aluminum antimonide, substitutional B on the Sb site (BSb), charge state -2 / r2SCAN / distance from B to Al (the 4 nearest Al) 2.12 Å / stretching force constant between B and Al (the 4 nearest Al) 6.9 eV/Å²
aluminum nitride, substitutional B on the N site (BN), q = +4, off-site relaxation to a geometry resembling B_i + neighboring vacancy / r2SCAN / distance from B to Al (the 4th nearest Al among the neighbors of B and of its starting site) 3.08 Å / stretching force constant between B and Al (the 4th nearest Al among the neighbors of B and of its starting site) 0.0 eV/Å² / distance from B to Al (the 5th nearest Al among the neighbors of B and of its starting site) 4.08 Å / stretching force constant between B and Al (the 5th nearest Al among the neighbors of B and of its starting site) 1.6 eV/Å²
aluminum arsenide, substitutional B on the As site (BAs), charge state -2 / PBEsol / distance from B to Al (the 4 nearest Al) 2.08 Å / stretching force constant between B and Al (the 4 nearest Al) 8.0 eV/Å²